{"compound": "hexagonal LaPd2Ga", "space_group": "P63/mmc, no. 194", "system": "(10-10) surface plane, 11.4 Å film", "method": "r2SCAN+SOC", "remark": "doubtful: it includes the strain energy of another functional's geometry", "surface formation energy [J m⁻²]": 1.43}
{"compound": "rhombohedral Hf2AlN", "space_group": "R-3m, no. 166", "system": "(11-20) surface plane, 4.7 Å film", "method": "r²SCAN", "surface formation energy [J m⁻²]": 2.01}
{"compound": "tetragonal CoPt4Ni", "space_group": "P4/mmm, no. 123", "system": "(110) surface plane, 3.8 Å film", "method": "AM05", "remark": "doubtful: it includes the strain energy of another functional's geometry", "surface formation energy [J m⁻²]": 2.59}
{"compound": "rhombohedral Au2AgSn4", "space_group": "R-3m, no. 166", "system": "(10-11) surface plane, 7.8 Å film", "method": "LDA", "remark": "doubtful: it includes the strain energy of another functional's geometry", "surface formation energy [J m⁻²]": 0.71}
{"compound": "tetragonal PdNiSn4", "space_group": "P4/mmm, no. 123", "system": "(101) surface plane, 3.7 Å film", "method": "HISS", "remark": "doubtful: it includes the strain energy of another functional's geometry", "surface formation energy [J m⁻²]": 0.69}
{"compound": "orthorhombic K2TlPO4", "space_group": "Imm2, no. 44", "system": "(100) surface plane, 14.2 Å film", "method": "PBEsol", "surface formation energy [J m⁻²]": 0.42}
{"compound": "monoclinic ZrMo3C2N2", "space_group": "C2/m, no. 12", "system": "(010) surface plane, 7.4 Å film", "method": "PBEsol", "surface formation energy [J m⁻²]": 2.81}
{"compound": "monoclinic ZnInGeAs3", "space_group": "Cm, no. 8", "system": "(010) surface plane, 8.2 Å film", "method": "PBEsol", "surface formation energy [J m⁻²]": 0.58}
{"compound": "tetragonal WIr2Ga", "space_group": "P4/mmm, no. 123", "system": "(110) surface plane, 10.0 Å film", "method": "HSE06", "remark": "doubtful: it includes the strain energy of another functional's geometry", "surface formation energy [J m⁻²]": 2.87}
{"compound": "MgTaPt2", "space_group": "P4/mmm", "system": "(110) surface, 6.1 Å film", "method": "HSE06", "remark": "doubtful: it includes the strain energy of another functional's geometry", "surface formation energy [J m⁻²]": 2.02}
{"compound": "hexagonal La2PdNiSb2", "space_group": "P-6m2, no. 187", "system": "(11-20) surface plane, 6.7 Å film", "method": "vdW-DF2", "remark": "doubtful: it includes the strain energy of another functional's geometry", "surface formation energy [J m⁻²]": 0.86}
{"compound": "hexagonal PdCu2Sn2", "space_group": "P-6m2, no. 187", "system": "(11-20) surface plane, 6.6 Å film", "method": "r²SCAN", "surface formation energy [J m⁻²]": 0.76}
{"compound": "CuBiO3", "space_group": "P21/c", "system": "(001) surface, 16.7 Å film", "method": "vdW-DF3-opt1", "remark": "doubtful: it includes the strain energy of another functional's geometry", "surface formation energy [J m⁻²]": 0.50}
{"compound": "tetragonal Li2RaSiS4", "space_group": "I-42m, no. 121", "system": "(100) surface plane, 6.6 Å film", "method": "PBEsol", "surface formation energy [J m⁻²]": 0.44}
{"compound": "tetragonal Sr4SbTe2Cl", "space_group": "I4/mmm, no. 139", "system": "(100) surface plane, 13.0 Å film", "method": "PBEsol+D3(BJ)", "remark": "doubtful: it includes the strain energy of another functional's geometry", "surface formation energy [J m⁻²]": 0.60}
{"compound": "YAgS2", "space_group": "P2/m", "system": "(100) surface, 19.4 Å film", "method": "SevenNet-0 (machine-learned potential)", "surface formation energy [J m⁻²]": 0.28}
{"compound": "trigonal HgZn2S2Se", "space_group": "P3m1, no. 156", "system": "(11-20) surface plane, 4.0 Å film", "method": "r²SCAN", "surface formation energy [J m⁻²]": 0.29}
{"compound": "tetragonal HfZrMoZn", "space_group": "P4mm, no. 99", "system": "(110) surface plane, 4.8 Å film", "method": "MACE-MPA-0 (machine-learned potential)", "surface formation energy [J m⁻²]": 1.68}
{"compound": "HfZrCu6", "space_group": "R-3", "system": "(11-20) surface, 7.4 Å film", "method": "MACE-MPA-0 (machine-learned potential)", "surface formation energy [J m⁻²]": 1.49}
{"compound": "hexagonal PtAu3", "space_group": "P-6m2, no. 187", "system": "(11-20) surface plane, 5.6 Å film", "method": "r²SCAN", "surface formation energy [J m⁻²]": 1.27}
{"compound": "monoclinic La2CrO6", "space_group": "C2/c, no. 15", "system": "(001) surface plane, 12.0 Å film", "method": "SevenNet-l3i5 (machine-learned potential)", "surface formation energy [J m⁻²]": 0.58}
{"compound": "tetragonal AgCuAl3", "space_group": "I4mm, no. 107", "system": "(110) surface plane, 7.9 Å film", "method": "SevenNet-0 (machine-learned potential)", "surface formation energy [J m⁻²]": 0.70}
{"compound": "cubic PdCuAl2", "space_group": "Fm-3m, no. 225", "system": "(110) surface plane, 6.4 Å film", "method": "MACE-MPA-0 (machine-learned potential)", "surface formation energy [J m⁻²]": 1.05}
{"compound": "monoclinic BaScAuTe3", "space_group": "P21/m, no. 11", "system": "(110) surface plane, 11.5 Å film", "method": "HSEsol", "remark": "doubtful: it includes the strain energy of another functional's geometry", "surface formation energy [J m⁻²]": 0.42}
{"compound": "tetragonal CaMg2Cu2", "space_group": "I4/mmm, no. 139", "system": "(100) surface plane, 4.2 Å film", "method": "PET-MAD-S 1.6 (machine-learned potential)", "surface formation energy [J m⁻²]": 0.90}
{"compound": "monoclinic Au3InSbBi", "space_group": "P21/m, no. 11", "system": "(010) surface plane, 8.2 Å film", "method": "r²SCAN", "remark": "doubtful: it includes the strain energy of another functional's geometry", "surface formation energy [J m⁻²]": 0.37}
{"compound": "tetragonal Ba8Ca", "space_group": "I4/mmm, no. 139", "system": "(110) surface plane, 9.0 Å film", "method": "r²SCAN", "surface formation energy [J m⁻²]": 0.32}
{"compound": "monoclinic Ta2PtPd4", "space_group": "C2/m, no. 12", "system": "(100) surface plane, 13.3 Å film", "method": "SOGGA", "remark": "doubtful: it includes the strain energy of another functional's geometry", "surface formation energy [J m⁻²]": 2.52}
{"compound": "tetragonal Ca5AuZn4", "space_group": "P4/mmm, no. 123", "system": "(110) surface plane, 10.2 Å film", "method": "PBEsol", "surface formation energy [J m⁻²]": 0.74}
{"compound": "monoclinic Ti2Mo3Si4", "space_group": "P21/c, no. 14", "system": "(100) surface plane, 12.3 Å film", "method": "r2SCAN+SOC", "remark": "doubtful: it includes the strain energy of another functional's geometry", "surface formation energy [J m⁻²]": 1.93}
{"compound": "Co", "space_group": "Fm-3m", "system": "(111) surface, 14.0 Å film", "method": "r²SCAN", "remark": "doubtful: it includes the strain energy of another functional's geometry", "surface formation energy [J m⁻²]": 2.31, "measured": "Co (Fm-3m): mean surface energy 2.282 J/m² (high temperature, near melting point)"}
{"compound": "trigonal InGeO3", "space_group": "P-31m, no. 162", "system": "(10-10) surface plane, 13.9 Å film", "method": "PBEsol", "surface formation energy [J m⁻²]": 1.04}